First-principles data

According to SevenNet-0 (machine-learned potential), neutral Bi_As in Pd₅BiAs (P4/mmm) (28-atom supercell, elemental reference states) has a formation energy of 1.15 eV. According to PET-OMat-S (machine-learned potential), neutral V_Zn (next to 8 La) in CaLa₂Zn₃ (P4/mmm) (24-atom supercell, elemental reference states) has a formation energy of 1.17 eV. At the PET-OMat-S (machine-learned potential) level, neutral V_Hf (site 1 of 2) in HfTaNbC₃ (P4mm) (48-atom supercell, elemental reference states) shows a formation energy of 6.61 eV. At the r2SCAN level, neutral Oᵢ in FePt₂Ni₅ (Cmmm) (32-atom supercell, elemental reference states) shows a formation energy of -0.64 eV. According to PBEsol, neutral V_Hf in Hf₃Zr₃NiBi₂ (P31m) (27-atom supercell, elemental reference states) has a formation energy of 2.87 eV. According to r2SCAN, neutral V_Cd (site 1 of 3) in CdHgTe₂ (Pm) (24-atom supercell, elemental reference states) has a formation energy of 2.59 eV. At the HSE06 level, neutral Rh_Al (next to 8 Rh) in Rh₃PtAl₄ (P4/mmm) (32-atom supercell, elemental reference states) (remark: doubtful: it includes the strain energy of another functional's geometry) shows a formation energy of 3.25 eV. At the PET-OMAD-S (machine-learned potential) level, neutral V_As (8-fold site) in Ba₂La₄As₃N₂ (I4/mmm) (33-atom supercell, elemental reference states) shows a formation energy of 3.70 eV. At the r2SCAN level, neutral W_Ti (site 2 of 4) in WTi₈CrC₁₀ (C2/m) (40-atom supercell, elemental reference states) shows a formation energy of 1.36 eV. At the rVV10 level, neutral V_Cl in Li₂TeCl₆ (P-31m) (27-atom supercell, elemental reference states) shows a formation energy of 2.14 eV. According to r2SCAN, a neutral Si vacancy (site 2 of 3) in Sn3Ge2Si3 (P3m1) (32-atom cell, from the pure elements) has a formation energy of 1.34 eV. At the HSE06 level, neutral V_Sr in CsSrN₉ (C2/c) (44-atom supercell, elemental reference states) shows a formation energy of 8.73 eV. At the PBEsol level, neutral V_Ca in CaLa₂O₄ (Fd-3m) (28-atom supercell, elemental reference states) shows a formation energy of 8.89 eV. At the SevenNet-0 (machine-learned potential) level, neutral V_Bi in In₅Bi₂Te (Fmm2) (32-atom supercell, elemental reference states) shows a formation energy of 0.41 eV. According to PBEsol, a neutral Pd vacancy (site 2 of 4) in MoPd9Ag2 (P4/mmm) (24-atom cell, from the pure elements) has a formation energy of 1.23 eV. At the PBEsol level, neutral Sb_Ge in Hf₂GeSb (P6₃/mmc) (32-atom supercell, elemental reference states) shows a formation energy of 0.60 eV. At the r2SCAN level, neutral Liᵢ in PbVAsO₆ (P312) (27-atom supercell, elemental reference states) shows a formation energy of -2.64 eV. According to PBEsol, neutral Cr_Sr in SrCrF₄ (I4/mcm) (24-atom supercell, elemental reference states) has a formation energy of 6.70 eV. According to PBEsol, a neutral In-on-Sb antisite in Sr2InSbO6 (P21/c) (40-atom cell, from the pure elements) has a formation energy of 4.33 eV. At the PBEsol level, neutral Fe_Ni in MnFe₂Ni (I4/mmm) (36-atom supercell, elemental reference states) (remark: doubtful) shows a formation energy of 0.19 eV. At the PBEsol level, neutral Bi_La (next to 2 Bi, 8 La and 2 Sn) in La₆SnBi (P4/mmm) (32-atom supercell, elemental reference states) shows a formation energy of -0.67 eV. According to r2SCAN+SOC, neutral Hᵢ in In₂Ga₄AlSb₇ (Imm2) (28-atom supercell, elemental reference states) (remark: doubtful: it includes the strain energy of another functional's geometry) has a formation energy of 1.53 eV. At the WC level, a neutral Y-on-Sc antisite in Y2Sc2Ge2N (I4/mmm) (35-atom cell, from the pure elements) (remark: doubtful: it includes the strain energy of another functional's geometry) shows a formation energy of 0.77 eV. According to PBEsol, a neutral Mo vacancy (site 1 of 2) in Cr3WMo2C6 (P3m1) (48-atom cell, from the pure elements) has a formation energy of 5.91 eV.